Computed values

TASK gives As on In's site near the interface of HfO2 on In-terminated InAs(001) (0.9 Å into the InAs from interface 2, the lower cation-terminated (001) face of InAs against HfO2, at a site bonded to 2 As + 2 O) (remark: one site in one model; shallow levels aren't counted) a lowest-energy charge state with the Fermi level at the InAs valence band edge of 2 e and a favored charge state under n-type-limit conditions, EF = EC of InAs of 0.00 e.